Simulation summary

Calculations on Sc on Al's site in wurtzite AlN (P63mc) (charge 0, atom: Al with 4 N at 1.89 to 1.93 Å, 4.9 Å from the defect) with r2SCAN meta-GGA yield a Bader charge of Al (ground state) of 2.40 e and a change in the Bader charge of Al (from the perfect crystal) of 0.00 e.

Calculations on an Al atom (in C4H10Al; bonded to 2 C, and to 2 O of the surface) of the adsorbed product of the step O-H* + AlEt3 → O-AlEt2* + C2H6 on hydroxyl-covered (0001) face of alpha-Al2O3 bearing 15.3 bridged OH groups per square nanometre (coverage 0.73 × 10¹⁴ cm⁻²) with r2SCAN on r2SCAN+rVV10 geometries (remark: the product may have lower forms) yield a Bader charge of Al (ground state) of 2.37 e, a Bader charge of Al (with the core hole, counting its charge) of 2.54 e and an adsorbate's gain of Bader electrons with the core hole (which overstates the charge transfer) of 0.27.

Calculations on an Al atom (in CH3AlCl; bonded to C and Cl, and to Cl of the surface) of reacted AlMe2Cl (split into CH3AlCl2 (with Cl from the slab, with no bond to the surface) and CH3 (on Si)) on 2×1-reconstructed Si(100) slab with both atoms of every dimer singly Cl-terminated (coverage 0.85 × 10¹⁴ cm⁻²) with r2SCAN on r2SCAN+rVV10 geometries (remark: other products may be lower) yield a Bader charge of Al (ground state) of 2.31 e, a Bader charge of Al (with the core hole, counting its charge) of 2.36 e and an adsorbate's gain of Bader electrons with the core hole (which overstates the charge transfer) of 0.36.

Calculations on Al hopping between interstitial positions in C1 Mo1 (P-6m2) with r2SCAN meta-GGA yield a Bader charge of Al (at the transition state) of 1.97 e, a magnetic moment of Al (at the transition state) of 0.0 μB, a relaxation volume (at the transition state) of 14.4 Å³, a shortest Al-C distance (at the transition state) of 2.02 Å and a shortest Al-Mo distance (at the transition state) of 2.25 Å.

With r2SCAN on r2SCAN+rVV10 geometries, we obtain for an Al atom (bonded to 3 C, and to O of the surface) of intact adsorbed AlMe3 on am-SiO2 with a surface concentration of 4.1 Si-CH3 moieties per nm² (coverage 0.69 × 10¹⁴ cm⁻²) (remark: one small patch, and a learned potential made the glass; at best metastable, as a reacted form is lower) a Bader charge of Al (ground state) of 2.30 e, a Bader charge of Al (with the core hole, counting its charge) of 2.38 e and an adsorbate's gain of Bader electrons with the core hole (which overstates the charge transfer) of 0.12.

With r2SCAN on r2SCAN+rVV10 geometries, we obtain for a surface Al atom (bonded to 6 Ru and 3 Al, and to Cl of the adsorbate; level with the adsorbate-free surface's top heavy atom; one of 2 alike) beside reacted GaCl3 (split into ClGa (on Ru) and 2 × Cl (on Al and Ru)) on clean (110) surface of RuAl (coverage 1.00 × 10¹⁴ cm⁻²) (remark: other products may be lower) a Bader charge of Al (ground state) of 1.89 e, a Bader charge of Al (with the core hole, counting its charge) of 0.59 e and a range of the initial-state Al 2p3/2 shifts over the like atoms (highest less lowest) of 0.19 eV.

With r2SCAN meta-GGA, we obtain for an additional aluminum atom in the amorphous Ni50Ta50 matrix (starting positions at the largest voids, after relaxation, mean over sites) (remark: a learned potential made the glass) a Bader charge of Al (at the easiest hop's saddle) of 1.22 e, a Bader volume of Al (at the easiest hop's saddle) of 8.5 Å³, a magnetic moment of Al (at the easiest hop's saddle) of 0.0 μB and a distance from Al to its nearest atom (at the easiest hop's saddle) of 2.33 Å.

Calculations on a surface Al atom (bonded to 6 Ni and 4 Al, and to O of the adsorbate; level with the adsorbate-free surface's top heavy atom; one of 2 alike) beside reacted N2O (split into N2 (on Ni) and O (on Al and Ni)) on clean (110) surface of NiAl (coverage 1.08 × 10¹⁴ cm⁻²) with r2SCAN on r2SCAN+rVV10 geometries (remark: other products may be lower) yield a Bader charge of Al (ground state) of 1.82 e and a Bader charge of Al (with the core hole, counting its charge) of 0.64 e.